Computed values

crystal & symmetry & functional & result \\
\hline
C₃H₁₁N₆O₃PS₂ & #2 & r2SCAN+rVV10 & electron effective mass m* 19.00 m_0 \\
Ca₃PdAg₂ & #123 & DFT-r2SCAN & interband part of Im ε(ω) at a photon energy of 3 eV 3.6; interband part of Im ε(ω) at a photon energy of 5 eV 3.4 \\